DFT results

* BaHfS₄Sr (space group P2₁/m): PET-MAD-S 1.6 (machine-learned potential) lowest optical-branch frequency at the BZ center (negative for an imaginary mode) -61.35 cm⁻¹
* Ga₅Mn₂Ti (space group I4/mmm): PET-OMat-S (machine-learned potential) lowest optical-branch frequency at the BZ center (negative for an imaginary mode) 102.2 cm⁻¹
* Fe5CoNi6 (space group Immm): PET-OMat-S (machine-learned potential) lowest optical-branch frequency at the BZ center (negative for an imaginary mode) 131.1 cm⁻¹
* AlCo₃Mn₅Nb₃ (space group P3m1): PET-OMat-S (machine-learned potential) lowest optical-branch frequency at the BZ center (negative for an imaginary mode) 104.9 cm⁻¹
* Al₂Cu₃Ni (space group Pmmm): HSE06 lowest optical-branch frequency at the BZ center (negative for an imaginary mode) 129.5 cm⁻¹
* Au₄Li (space group Immm): SevenNet-l3i5 (machine-learned potential) lowest optical-branch frequency at the BZ center (negative for an imaginary mode) 39.72 cm⁻¹
* InLaMg₂Si (space group I4mm): PET-MAD-S 1.6 (machine-learned potential) lowest optical-branch frequency at the BZ center (negative for an imaginary mode) 104.6 cm⁻¹
* C₁₀HgMn₂O₁₀ (space group P-1), +3% equibiaxial strain in (010): r2SCAN+rVV10 lowest optical-branch frequency at the BZ center (negative for an imaginary mode) 45.83 cm⁻¹
* MoPt₁₄V (space group Imm2): PET-OMat-S (machine-learned potential) lowest optical-branch frequency at the BZ center (negative for an imaginary mode) 36.47 cm⁻¹
* Co₃Mn₃Ni₂Pt₂ (space group P4mm): MACE-MPA-0 (machine-learned potential) lowest optical-branch frequency at the BZ center (negative for an imaginary mode) 61.12 cm⁻¹
* AgCuCoSn (space group Pmmm), +4.5% shear strain between [010] and [100]: GGA-PBEsol lowest optical-branch frequency at the BZ center (negative for an imaginary mode) 75.21 cm⁻¹
* C₆Si₅Ta (space group P-4m2): GFN1-xTB (tight binding) lowest optical-branch frequency at the BZ center (negative for an imaginary mode) 98.15 cm⁻¹